DFT results

## Na4LiInO4 (Pmmn)
r²SCAN results
enthalpy of formation: -1.60 eV per atom